Calculated properties

CuInSnSe4 (Imma) / r2SCAN+rVV10 / calculated band gap 0.14 eV; vs expt.: CuInSnSe4 (tetragonal): band gap = 0.71 eV
Zr3WFe8 (R3m) / r2SCAN / electrons per atom (filled shells, Zr 4d) 3.2 / band centre from the Fermi level (filled shells, Zr 4d) -2.34 eV / electrons per atom (filled shells, W 5d) 5.1 / band centre from the Fermi level (filled shells, W 5d) -1.94 eV / electrons per atom (filled shells, Fe 3d) 6.7 / band centre from the Fermi level (filled shells, Fe 3d) -2.56 eV
C14H14N4O6 (P-1) / r2SCAN+rVV10 / mean Bader charge (C) 0.62 e / mean Bader charge (H) 0.31 e / mean Bader charge (O) -1.27 e / mean Bader charge (N) -1.37 e
Tl2Ni(H2P2O7)2·2H2O (P-1) / r2SCAN+U+rVV10 shifted to the HSE06 gap / refractive index at long wavelengths 1.67 / electronic permittivity 2.80 / refractive index at 589 nm 1.69 / birefringence at long wavelengths 0.034 / birefringence at 589 nm 0.034 / Abbe number 52